When the MoBr₄/SiH(CH₃)₃ process for Mo, MoBr₄(g) + 4 SiH(CH₃)₃(g) → Mo(s) + 4 SiBr(CH₃)₃(g) + 2 H₂(g) is calculated with rev-vdW-DF2 (remark: this method missed its lab check, putting depositions too far uphill), the electronic reaction energy ΔEr is -3.17 eV, the reaction free energy at 200 °C with each gas at 1 bar is -3.48 eV, the reaction free energy at 300 °C with each gas at 1 bar is -3.53 eV and the reaction free energy at 400 °C with each gas at 1 bar is -3.59 eV.
When the reaction Ru(Me-amd)2(CO)2(g) + 4 Zn(C2H5)2(g) → Ru(s) + 4 Zn(g) + 10 C2H4(g) + 4 HCN(g) + 2 CO(g) + 7 H2(g) (Me-amd: N,N'-dimethylacetamidinate) is calculated with RPBE//rev-vdW-DF2 (remark: this method missed its lab check, putting depositions too far uphill), the electronic reaction energy ΔEr is 15.08 eV, the reaction free energy at 200 °C with each gas at 1 bar is -1.28 eV, the reaction free energy at 300 °C with each gas at 1 bar is -4.19 eV and the reaction free energy at 400 °C with each gas at 1 bar is -7.10 eV.
When the reaction Ir(EtCp)(CO)2(g) + 1/2 O3(g) → Ir(s) + cyclo[C(CHCH3)CHCHCHCH](g) + 2 CO(g) + 1/2 O2(g) + 1/2 H2O(g) is calculated with optB88-vdW//rev-vdW-DF2 (remark: this method missed its lab check, putting depositions too far uphill), the electronic reaction energy ΔEr is 0.41 eV, the reaction free energy at 200 °C with each gas at 1 bar is -1.58 eV, the reaction free energy at 300 °C with each gas at 1 bar is -1.96 eV and the reaction free energy at 400 °C with each gas at 1 bar is -2.33 eV.
When the reaction 1/2 [RhCl3]2(g) + 1/2 B2H6(g) → Rh(s) + BCl3(g) + 3/2 H2(g) is calculated with r2SCAN+rVV10//rev-vdW-DF2 (remark: this method missed its lab check, putting depositions too far uphill), the electronic reaction energy ΔEr is -2.96 eV, the reaction free energy at 200 °C with each gas at 1 bar is -3.89 eV, the reaction free energy at 300 °C with each gas at 1 bar is -4.04 eV and the reaction free energy at 400 °C with each gas at 1 bar is -4.20 eV.